Computed values

At the rev-vdW-DF2//r²SCAN+rVV10 level, AlCl3 adsorbed on bare W(110) (1.13 nm² cell) (remark: this method missed its lab check on desorption) shows a molecular adsorption energy (negative if bound) of -2.43 eV.